We ran DFT-HSE06 on YPd2Al (P63/mmc) and found that its calculated electronic band gap is 0.00 eV.
As measured, V3O5 (P2/c) at ambient pressure has an optical gap of 0.62 eV (298 K). We ran DFT-PBEsol on high-temperature V3O5 (C2/c) (at 5 GPa) and found that its calculated electronic band gap is 0.00 eV.
When LiMgFeO3 (Imm2) (-0.75% [001] uniaxial strain) is calculated with DFT-HSE06, the calculated electronic band gap is 3.41 eV.
When Zr2SnS4Te2 (Cm) is calculated with DFT-HSE06, the calculated electronic band gap is 0.00 eV.
We ran EV93 on BaSiS3 (C2/m) and found that its calculated electronic band gap is 3.28 eV.
We ran DFT-HSE06 on Ru5Pt4Mn (P4/mmm) (cell parameters taken from Fe5Pt4Mn) and found that its calculated electronic band gap is 0.00 eV.
When Rb4CuAu3O8 (Cm) (at 0.5 GPa) is calculated with DFT-HSE06 (remark: doubtful: two programs disagree under PBEsol), the calculated electronic band gap is 2.45 eV.
When SrRhIrGe2 (I-4m2) (biaxial ε∥ = +1.5%, (110) plane) is calculated with LAK, the calculated electronic band gap is 0.00 eV.
When HfSiGe2 (Amm2) is calculated with M06-SX, the calculated electronic band gap is 0.00 eV.
When Au6InGe (I4/mmm) is calculated with DFT-PBEsol, the calculated electronic band gap is 0.00 eV.
We ran PBEsol+DMFT on TaNb2S3Se3 (Cm) and found that its calculated electronic band gap is 0.00 eV.
We ran GW (G0W0@r2SCAN) on ZnAl2O4 spinel (Fd-3m) (+3.6% biaxial strain in the (111) plane) and found that its calculated electronic band gap is 6.00 eV.
When CaPbP2O8 (C2/c) is calculated with DFT-HSE06, the calculated electronic band gap is 3.08 eV.
We ran HISS on Ba2Au3Al4As (P-4m2) and found that its calculated electronic band gap is 0.00 eV.
We ran DFT-r2SCAN on Zr2RuPt3Si4 (P-4m2) (at 10 gigapascals) and found that its calculated electronic band gap is 0.00 eV.
We ran DFT-HSE06 on YAgCuIn (F-43m) and found that its calculated electronic band gap is 0.00 eV.
We ran DFT-HSE06 on CdMg3O4 (Pmm2) and found that its calculated electronic band gap is 3.29 eV.
We ran BLYP on Ir3Cu5 (P4mm) and found that its calculated electronic band gap is 0.00 eV.
When Ag2CrS2F (P-3m1) (up-up-down-down magnetic structure) is calculated with DFT-r2SCAN, the calculated electronic band gap is 0.94 eV.
We ran DFT-HSE06 on FePt3 (P4/mmm) and found that its calculated electronic band gap is 0.00 eV.
We ran HISS on CeZnPb (P63/mmc) and found that its calculated electronic band gap is 0.00 eV.
When SnTi2S2Se4 (P3m1) is calculated with DFT-HSE06 (remark: doubtful), the calculated electronic band gap is 0.38 eV.
When Ti2CN (P-3m1) (P-3m1 ordering, 33% unlike pairs) is calculated with DFT-r2SCAN, the calculated electronic band gap is 0.00 eV.
We ran DFT-HSE06 on Cd2SnSe3S (Cm) (Cm ordering, 50% unlike pairs) and found that its calculated electronic band gap is 0.97 eV.